First-principles data

## orthorhombic ordered Hf0.75Ti0.25N (Cmmm), (100) in-plane biaxial strain of -1%
MACE-MPA-0 (machine-learned potential) results
strain energy: 3.441 meV per atom
average in-plane stress (tensile positive): -4.980 GPa

## CaH2O2, nanosheet, biaxially strained in plane by +1.5%
r²SCAN results
strain energy: 1.453 meV per atom
mean normal membrane stress (tension positive): 0.945 N/m

## orthorhombic MoTa (Cmmm), (001) in-plane biaxial strain of +1.6%
MACE-MPA-0 (machine-learned potential) results
strain energy: 8.089 meV per atom
average in-plane stress (tensile positive): 4.627 GPa

## trigonal ordered Ga0.5Al0.5N (P3m1), +3% axial strain along [0001] at fixed cross-section
CHGNet 0.3.0 (machine-learned potential) results
strain energy: 9.386 meV per atom
uniaxial stress σ (positive in tension): 8.499 GPa